Si(100)-(2×1) surface with every surface dimer terminated by one Cl per atom, etch step (*Si)GeCl3 + *Si-Cl → *Si-*Si + GeCl4(g), where the two that stay were already bonded before the step (GeCl4 leaving, with a neighbour's Cl; once the site has reacted with 2 Cl2; Ge in place of the reacting Si atom), A = 1.18 nm² per surface cell by rev-vdW-DF2//r²SCAN+rVV10 (remark: not checked against measurements; includes the strain of a crowded layer) => E_rxn to the separated products, best site found -0.32 eV, ΔE_rxn (to adsorbed products) -0.37 eV